Computed values

crystal & symmetry & system & method & remark & result \\
\hline
SnCd5SeTe5 & Cm & - & DFT-r2SCAN & - & density 6.938 g/cm³; mean distance to the closest neighbouring atom 2.976 Å; unit-cell parameter a 22.23 Å; length of lattice vector b 4.295 Å; lattice parameter c 7.434 Å; conventional-cell β 109.5 deg \\
YAgTe2 & C2/m & - & LAK & - & E_form -1.03 eV/atom \\
AgSnBi & Fddd & - & DFT-PBEsol & - & density 9.868 g/cm³; mean distance to the closest neighbouring atom 2.956 Å; unit-cell parameter a 5.725 Å; length of lattice vector b 9.773 Å; lattice parameter c 20.96 Å; Ag-site bond length averaged over the 10 nearest neighbours 3.012 Å \\
Cr4Ga & I4/m & - & DFT-r2SCAN & - & elastic stiffness constant C33 411.7 GPa; elastic stiffness constant C44 141.1 GPa; ν_VRH 0.272; longitudinal acoustic velocity (polycrystalline average) 7.266 km s⁻¹; transverse sound velocity v_t of the polycrystalline aggregate 4.068 km s⁻¹; Debye temperature from elastic constants 592.2 K \\
Fe4Co4N & I4/mmm & +2.4% shear strain between [110] and [001] & DFT-r2SCAN & - & average DOS within approximately ±0.2 eV of the Fermi level 0.480 states/eV per atom; spin polarization near E_F -39.31 %; largest local magnetic moment (spin contribution) 2.843 Bohr magnetons \\
GaAl4P2As3 & I-4m2 & - & r2SCAN+D3(BJ) & - & orientationally averaged effective hole mass (harmonic average) 0.283 m0 \\
NbWMo2Rh2 & Imm2 & - & SevenNet-l3i5 (machine-learned potential) & - & atomic volume 16.1 Å³ per atom \\
TaCu & Pm-3m & - & vdW-DF3-opt1 & - & E_form 0.18 eV/atom \\
SrAu2O2 & I41/amd & - & MACE-MPA-0 (machine-learned potential) & - & atomic volume 17.6 Å³ per atom \\
MnWC2 & P63/mmc & - & DFT-HSE06 & doubtful: a missing or small moment may come from starting with too little spin, or none & average DOS within approximately ±0.2 eV of the Fermi level 0.261 states/eV per atom \\
InGa4AlN6 & Pmm2 & - & PET-MAD-S 1.6 (machine-learned potential) & - & compression modulus 184 GPa \\
Ga5Al2Sb7 & I-4m2 & -1.2% uniaxial strain along [001] & DFT-HSE06 & - & unit-cell parameter a 4.366 Å; lattice parameter c 42.43 Å; density 5.153 g/cm³; mean distance to the closest neighbouring atom 2.657 Å; shortest center-to-vertex distance in the Sb coordination polyhedron 2.654 Å; maximum first-shell bond length around antimony 2.664 Å \\
In5GaAs3Sb3 & Pmm2 & +1.5% biaxial strain in the (100) plane & mBEEF & - & calculated VBM–CBM gap 0.00 eV \\
MnFeCd & Pnma & - & PBEsol+DMFT & - & largest long-lived d-shell local moment in the paramagnetic state 3.322 Bohr magnetons; largest unscreened (instantaneous) d-shell local moment 3.507 Bohr magnetons \\
ZnGa2Se4 & Fd-3m & -4.5% uniaxial strain along [110] & DFT-r2SCAN & - & strain energy 12.81 meV atom⁻¹; uniaxial stress (tension positive) -4.335 GPa \\
LaNiAs & P63/mmc & - & DFT-HSE06 & doubtful: it includes the strain energy of another functional's geometry & E_form -1.27 eV/atom \\